First-principles data

Formula & Space group & Case & Functional & Remark & Result \\
\hline
gas-phase dissociation Hf(iPr)Cl3 → Hf(iPr)Cl2 + Cl & - & - & PBE0-D3(BJ)//ωB97X-D3(BJ) & not checked against measurements & bond strength (BDE, 0 K) 5.41 eV \\
TiF$_{4}$ on clean Ru(0001) & - & 0.99 intact molecules per nm² & rev-vdW-DF2 & - & closest bonding distance of adsorbate Ti to surface Ru 2.49 Å \\
the reaction CHOH* → COH* + H* on Si/Ti-terminated Ti5Si3(0001) & - & - & harmonic transition-state theory on RPBE//rev-vdW-DF2 & the program warned about an electronic state; its magnetic state may differ from rev-vdW-DF2's; the saddle is mainly another motion than the bond's breaking & base-10 logarithm of the per-site reverse rate constant in s⁻¹ at 300 °C and unit coverages -1.2 \\
amorphous In-Ga mixed oxide with a molar In-to-Ga ratio of 1:5 & - & 12 O atoms (those within 4 Å of the defect) at interstitial H (charge -1; as H on metal; nearest metals Ga at 1.7 Å, In at 2.3 Å, Ga at 2.5 Å, In at 2.8 Å and In at 3.1 Å) & r2SCAN & not checked against measurements; a learned potential made the glass; usually not the lowest form at this charge; without the cell's charged background, about 0.2 eV higher per unit of positive charge & mean O 1s ΔBE (initial state, same atoms, defective minus defect-free) -0.21 eV \\
amorphous SiO2 with 4.1 OH per nm² & - & band of the Si-O stretch of OH bonded to Si (mixed with the motion of the slab's own bonds; 3 modes per cell) at the reacting site before the step O-H* + Si(nPr)(OMe)3 → O-Si(nPr)(OMe)2* + MeOH, 1.5 nm² cell & rev-vdW-DF2 & not checked against measurements; one small patch, and a learned potential made the glass; less sure, as it couples to atoms that were held & surface-normal component of the infrared intensity per cell 98 km/mol \\
an interstitial O2 molecule in amorphous In-Ga oxide (In:Ga = 2:1) & - & at a site beside a void where it rests at charge 0 as a triplet O2 molecule, with O bonded to In at 2.62 Å, and O bonded to no metal, Fermi level at the conduction band minimum, against O2 gas & HISS & a learned potential made the glass; not checked against measurements, and a related check on crystals missed; without dispersion; one site in one model & formation energy in charge state 0 1.18 eV; formation energy in charge state -1 0.15 eV; formation energy in charge state -2 -0.47 eV \\
otherwise H-covered Ge(001)-2×1, with its top layer of Si & - & band of the bend of SiH bonded to two Ge (mixed with the bend of H bonded to two Si; the lower in wavenumber of 2 such; one mode per cell) at the reacting site after the step Cl* + H* → HCl(g) (with both atoms from the first of two neighbouring top atoms that aren't dimerised (SiH-Cl and SiH-H); each site atom also has an outer H), computational cell 2.6 nm² in area & PBEsol & not checked against measurements; the product may have lower forms & surface-normal component of the infrared intensity per cell 0.0 km/mol \\
gaseous In(acac) & - & name: (acetylacetonato)indium & r²SCAN-D4//ωB97X-D3(BJ) & not checked against measurements & ionisation energy (vertical) 8.20 eV; adiabatic ionization energy (AIE) 7.87 eV \\
an isolated pair of neutral Al atoms & - & lowest electronic state found, head-on collision, by centre-of-mass energy & scalar-relativistic PBE0 & not checked against measurements & internuclear separation at closest approach for E = 1000 eV 0.3667 Å; internuclear separation at closest approach for E = 3000 eV 0.2256 Å \\
hexagonal wurtzite AlN with a cation-site Zn fraction of 8.33% and an anion-site O fraction of 8.33% & - & zero external stress, single Al$_{44}$Zn$_{4}$N$_{44}$O$_{4}$ SQS cell, lowest-lying free (unconstrained) switching path found, 48-f.u. cell & r2SCAN & not checked against measurements & switching barrier E$_{b}$ 85.8 meV per formula unit \\
a vacancy on an inner site of N in free-standing monolayer MoSi2N4 & - & - & r²SCAN+rVV10 + spin-orbit coupling & such values missed their lab check & transition level ε(0/1+) measured from the VBM 0.61 eV; transition level ε(0/1+) measured down from the CBM 1.29 eV; charge-state transition energy E(+1/0) on the absolute vacuum scale -4.87 eV; transition level ε(1-/0) measured from the VBM 1.42 eV; transition level ε(1-/0) measured down from the CBM 0.48 eV; charge-state transition energy E(0/-1) on the absolute vacuum scale -4.05 eV \\
formation of the V(SiH$_{3}$)Cl$_{2}$⁺/Cl⁻ ion pair (cation rearranged) in electron collisions with free V(SiH$_{3}$)Cl$_{3}$ molecules & - & - & CCSD(T)//ωB97X-D3(BJ) & not checked against measurements; some of this molecule's thresholds have a large triples correction & thermochemical onset at 0 K 7.51 eV \\
bulk GaAs (F-43m) in which Be substitutes for 6.25% of the Ga (N_Be = 1.4×10²¹ cm⁻³) & - & neutral dopants arranged periodically, fixed undoped r2SCAN cell, without spin-orbit interaction & TASK on r²SCAN geometries & not checked against measurements & hole–dopant coupling strength (RMS matrix element × cell volume, Δk = 0.78 Å⁻¹, 0.29 eV from the VBM) 18 eV Å³ \\
free-standing α-Al$_{2}$O$_{3}$(01$\bar{1}$2) thin film (corundum, R$\bar{3}$c, 8 cation layers) & - & 1 O replaced with 1 NH per face per 24 Å² surface unit cell, indices based on a 4.8 × 4.8 × 13.0 Å unit cell & PBEsol on r²SCAN+rVV10 geometries & not checked against measurements; sensitive to the arrangement of H & absolute value of the vacuum-level discontinuity across the film 0.00 eV \\
β-Si$_{3}$N$_{4}$ & P6$_{3}$/m, no. 176 & O$_{\mathrm{N}}$, N position 2c on the triad axis, defect charge +1, n$_{defect}$ = 1 × 10²⁰ cm⁻³, carrier–phonon scattering omitted & r²SCAN + T-matrix and Boltzmann transport & this method missed its lab check on dopants that give free carriers; this method makes the pure crystal's conductivity far too high & average mass-only phonon-defect scattering rate at 2 THz 0.00064 ns⁻¹; average mass-only phonon-defect scattering rate at 3 THz 0.0044 ns⁻¹; average mass-only phonon-defect scattering rate at 4 THz 0.0091 ns⁻¹; average mass-only phonon-defect scattering rate at 6 THz 0.072 ns⁻¹; average mass-only phonon-defect scattering rate at 8 THz 0.42 ns⁻¹; average mass-only phonon-defect scattering rate at 12 THz 4.3 ns⁻¹ \\
rhombohedral AlF$_{3}$ & - & Fe$_{\mathrm{i}}$ & r2SCAN & this charge state isn't settled & shortest Fe–F bond length, q = +2 2.02 Å; shortest Fe–F bond length, q = +1 2.12 Å; shortest Fe–F bond length, q = -1 2.01 Å \\
gaseous Si(OMe)2(OtBu)⁻ & - & singlet, anion of: (tert-butoxo)dimethoxosilicon & ωB97X-D3(BJ) & - & Si partial atomic charge (Hirshfeld) 0.04 e; Hirshfeld charge per OMe ligand -0.33 e; Hirshfeld charge on the tert-butoxide ligand -0.38 e \\
InGaZnO$_{4}$ & P2/m, no. 10 & N$_{\mathrm{O}}$–V$_{\mathrm{O}}$ complex, cation-ordered supercell, global-minimum configuration found per charge state & r2SCAN & not checked against measurements & defect relaxation volume in charge state -1 at E$_{F}$ = E$_{VBM}$ -4.5 Å³; charge-state -1 relaxation volume, Fermi level pinned to the conduction band edge -7.7 Å³; sensitivity of the defect formation energy to biaxial tensile strain in the (001) plane, charge state -1, electron chemical potential at the VBM 53 meV/%; ∂E$_{form}$/∂ε for [100] uniaxial loading with free lateral relaxation, tensile strain positive, charge -1, Fermi energy at the VBM 30 meV/% \\
clean Si0.75Ge0.25(001)-2×1 & - & band of the rock of SiH2 bonded to two Si (mixed with the motion of the slab's own bonds; torsion of SiH2 bonded to Si; the lower in wavenumber of 2 such; one mode per cell) at the reacting site after the step Si2H6(g) → Si2H5* + H* (at the two atoms of one dimer (bare Si and bare Si)), 2.4 nm² cell & rev-vdW-DF2 & not checked against measurements; the product may have lower forms; less sure, as it couples to atoms that were held & surface-normal component of the infrared intensity per cell 0.9 km/mol \\
TaB$_{2}$ & P6/mmm, no. 191 & aluminum interstitial migration & r2SCAN & - & magnetic moment of Al at the transition state 0.0 μB; saddle-point relaxation volume 28.4 Å³; d$_{min}$(Al-B) at the TS 2.13 Å; d$_{min}$(Al-Ta) at the TS 2.55 Å \\
amorphous phase of In-Ga-Zn-O with 1:2:1 cation stoichiometry & - & O atom (bonded to 3 Ga; 2.32 Å from the defect) at interstitial H (charge -1; as a hydroxyl; nearest metals In at 2.6 Å, Ga at 2.6 Å, In at 2.6 Å, Ga at 2.9 Å and Ga at 3.3 Å) & LAK on r²SCAN geometries & such values missed their lab check; a learned potential made the glass; metals trap two of the electrons, and in HSE06 such forms are almost never as stable as charge +1; includes a lasting rearrangement of the glass & nuclear quadrupole coupling constant C_Q of ¹⁷O 5.64 MHz \\
interstitial oxygen impurity just beneath the (111) face of palladium & - & O in its lowest-energy position at 2.15–4.3 Å depth, 1.7 atoms nm⁻² & r²SCAN+rVV10 on rescaled rev-vdW-DF2 geometries & the same calculation in rev-vdW-DF2 missed its lab check on pure metals & O incorporation energy referenced to gaseous H$_{2}$O minus H$_{2}$ (negative means exothermic) 2.93 eV; energy referenced to oxygen adsorbed on the surface 2.06 eV \\
SnO2 (P42/mnm) with H on 2.08% of the O sites (1.1×10²¹ cm⁻³) & - & periodic array of neutral dopants, at the undoped r2SCAN lattice, no spin-orbit coupling & r2SCAN & not checked against measurements & Fermi level referenced to the CBM in the charged, jellium-compensated undoped cell with as many conduction electrons 1.297 eV \\
interfacial Ru in the Rh(111)/SiO$_{2}$(0001) coincidence interface (crystalline SiO$_{2}$, α-quartz structure, O-terminated) & - & 0.81 nm² of interface per solute atom, surface cell ratio 13:4, relative rotation 13.9°, residual SiO$_{2}$ strain -1.5% / -1.5% & PBEsol & not checked against measurements; an idealized interface, with no sites tried inside the SiO2 & impurity segregation energy from substitutional solution in bulk rhodium, energetically most favourable site (negative if bound) -0.21 eV \\